wurtzite zinc(II) oxide, S(O)-Ag(Zn) complex, charge 0, spin 1/2, about C3v symmetry, nucleus: Zn with 4 O at 1.95 to 2.01 Å, 2.95 Å from the atom with the most spin, mean of 3 alike / HSE06 / quadrupole coupling eQVzz/h of ⁶⁷Zn -6.21 MHz / field-gradient asymmetry η 0.68 / net spin on the atom (in its Voronoi cell) 0.001 electrons / net s spin on the atom (in its PAW sphere) -0.001 electrons / net d spin on the atom (in its PAW sphere) 0.002 electrons
titanium silicocarbide (No. 194), Ag(Ti) defect, lowest-energy inequivalent site / PBEsol on r2SCAN geometries (remark: not checked against measurements) / solution energy (against bulk Ag and bulk Ti) 4.58 eV